Calculated properties

formula & system & method & remark & result \\
\hline
pristine monoclinic HfO$_2$(001) & C atom (in C4H10Al; bonded to 2 H, C and Al, and to Hf of the surface) of reacted AlEt3 (split into C4H10Al (on Hf and O) and C2H5 (on Hf)), surface coverage 0.95 nm⁻² & PBEsol ΔSCF on r2SCAN+rVV10 geometries & not checked against measurements; the surface is metastable, as it has a lower form; other products may be lower & ΔBE(C 1s) vs. C bonded to 2 H, C and Al in AlEt3(g) -0.47 eV \\
amorphous Si3N4 with 4.3 NH2 and 4.3 NH per nm² & C atom (bonded to 3 H and N; C-N 1.45 Å; one of 7 alike) of intact adsorbed Zr(NMe2)4, coverage 0.86 per nm² & PBEsol ΔSCF on r2SCAN+rVV10 geometries & not checked against measurements; one small patch, and a learned potential made the glass; the surface is metastable, as it has a lower form; partly dissociated, with a bond stretched by over 18%; a bond of the surface opens & C 1s BE shift relative to the average over 8 C atoms with 3 H and one N neighbor in free Zr(NMe2)4 molecules -0.79 eV \\
nitrided SiO2 on the polar faces of 4H-SiC & C atom (bonded to 1 H at 1.11 Å and 3 Si at 1.87 to 1.93 Å; bonded to the added H; 0.9 Å into the 4H-SiC from the interface at the Si face (0001) of 4H-SiC) at interstitial H (charge +1; 2.0 Å into the 4H-SiC from the interface at the Si face (0001) of 4H-SiC) in a stack & r2SCAN ΔSCF on HSE06 geometries & atoms' shifts narrowly missed their lab check; one small model of the interface & C 1s CLS vs. the mean BE inside defect-free 4H-SiC 1.13 eV \\
α-cristobalite SiO$_2$(101) slab terminated by 2.4 Me3SiO and 2.4 OH groups per nm² of surface & C atom (in C2H2; bonded to H and C, and to C of the surface) of reacted C2H2 (turned into C3H5 (with CH3 from the slab, on Si)), surface coverage 0.61 nm⁻² & PBEsol ΔSCF on r2SCAN+rVV10 geometries & not checked against measurements; one of several forms of this termination; other products may be lower & C 1s core-level shift with respect to C bound to H and another C in gaseous C$_2$H$_2$ -2.19 eV \\
alpha-Al$_2$O$_3$ & $\mathrm{Cu_{i}}$–$\mathrm{C_{O}}$ center, charge -1, atom: C with 4 Al at 1.86 to 1.95 Å and 1 Cu at 1.89 Å, part of the defect & PBEsol ΔSCF on r2SCAN geometries & such values missed their lab check; less sure, as charge may have moved towards the hole & C 1s XPS chemical shift vs. C on the Al site (q = +1) -11.90 eV \\
clean 4H-SiC(11$\bar{2}$0) surface & C atom (in C2H5S; bonded to 2 H, C and S) of reacted EtSH (split into C2H5S (on Si) and H (on C)), surface coverage 0.93 nm⁻² & HSE06 ΔSCF on r2SCAN+rVV10 geometries & not checked against measurements; other products may be lower & ΔE$_B$(C 1s) vs. C bonded to 2 H, C and S in the free CH3CH2SH molecule -1.41 eV \\
pristine molybdenum (110) substrate & C atom (bonded to 3 H and Si) of intact adsorbed SiMeCl3, surface coverage 0.89 nm⁻² & RPBE ΔSCF on r2SCAN+rVV10 geometries & not checked against measurements; at best metastable, as a reacted form is lower & core-level C 1s binding-energy shift (relative to C bonded to 3 H and Si in gaseous SiMeCl3, after adding the adsorbate-free surface's work function) -1.39 eV \\
clean Si(111)(2×2), adatom–rest-atom model & C atom (bonded to 3 H and O) of intact adsorbed MeOH, surface coverage 0.65 nm⁻² & r2SCAN ΔSCF on r2SCAN+rVV10 geometries & not checked against measurements; the real surface's full reconstruction is left out; less sure, as electrons probably drifted into a level that the hole pulls down & C 1s ΔBE vs. C bonded to 3 H and O in MeOH gas 0.05 eV; final-state (screening) part of the C 1s shift (relative to C bonded to 3 H and O in gaseous MeOH) -2.20 eV \\
pristine ruthenium (0001) substrate & C atom (bonded to 2 H, C and Si) of intact adsorbed Si(nPr)(OMe)3, surface coverage 0.63 nm⁻² & RPBE ΔSCF on r2SCAN+rVV10 geometries & not checked against measurements & core-level C 1s binding-energy shift (relative to C bonded to 2 H, C and Si in gaseous Si(nPr)(OMe)3, after adding the adsorbate-free surface's work function) -0.55 eV \\
bare AlN(10-10) & C atom (in C4H10AlO; bonded to 3 H and Al) of reacted AlMe2(OiPr) (split into C4H10AlO (on Al and N) and CH3 (on Al)), coverage 0.59 per nm² & r2SCAN ΔSCF on r2SCAN+rVV10 geometries & not checked against measurements; other products may be lower & C 1s binding energy shift relative to C bonded to 3 H and Al in gas-phase AlMe2(OiPr) -0.88 eV; initial-state part of the C 1s shift (relative to C bonded to 3 H and Al in gaseous AlMe2(OiPr)) 0.26 eV; ΔE$_{FS}$(C 1s) relative to C bonded to 3 H and Al in gaseous AlMe2(OiPr) -1.14 eV \\
hydroxylated monoclinic ZrO2(-111), with 4.5 bridging OH per nm² & C atom (bonded to 3 H and N; C-N 1.45 Å) of intact adsorbed Zr(NMe2)4, coverage 0.75 per nm² & PBEsol ΔSCF on r2SCAN+rVV10 geometries & not checked against measurements; a bond of the surface opens & C 1s BE shift relative to the average over 8 C atoms with 3 H and one N neighbor in free Zr(NMe2)4 molecules -0.33 eV \\
pristine copper (111) substrate & C atom (in C10H14CuO4; bonded to H, 2 C and Cu) of the adsorbed product of the step Cu(acac)2 → Cu(acac)* + acac*, surface coverage 1.14 nm⁻² & r2SCAN ΔSCF on r2SCAN+rVV10 geometries & not checked against measurements; the product may have lower forms & XPS chemical shift of C 1s vs. C bonded to 4 H in CH$_4$(g) (adsorbate-free surface work function added) -1.84 eV; initial-state C 1s binding energy shift (vs. C bound to 4 H in gaseous CH$_4$, work function of the adsorbate-free surface added) 1.67 eV; final-state (FS) term of the C 1s CLS (ref. C bound to 4 H in CH$_4$ gas, adsorbate-free surface WF added) -3.51 eV \\
hydroxyl-covered wurtzite-type ZnO(0001) bearing 5.6 bridge-bonded OH groups per square nanometer & C atom (in C7H19N2Sn; bonded to H, 2 C and Sn) of the adsorbed product of the step O-H* + Sn(iPr)(NMe2)3 → O-Sn(iPr)(NMe2)2* + HNMe2, surface coverage 0.92 nm⁻² & HSE06 ΔSCF on r2SCAN+rVV10 geometries & not checked against measurements; the slab has an unscreened polarization field; the product may have lower forms & core-level C 1s binding-energy shift (relative to C bonded to H, 2 C and Sn in gaseous Sn(iPr)(NMe2)3) -1.78 eV \\
a-InGaZnO$_4$ with OH coverage of 6.9 nm⁻² & C atom (bonded to 3 H and N; one of 8 alike) of intact adsorbed Ti(NMe2)4, surface coverage 0.86 nm⁻² & HSE06 ΔSCF on r2SCAN+rVV10 geometries & not checked against measurements; one small patch, and a learned potential made the glass; the surface is metastable, as it has a lower form & C 1s BE shift, ref. C bonded to 3 H and N in gaseous Ti(NMe2)4, averaged over 8 such atoms -0.37 eV \\